B2 FeCo [Pm-3m] was studied in LDA (remark: doubtful: it includes the strain energy of another functional's geometry), where its mixing enthalpy (reference states: Fe and Co, both in space group Im-3m) equals -93.62 meV/atom.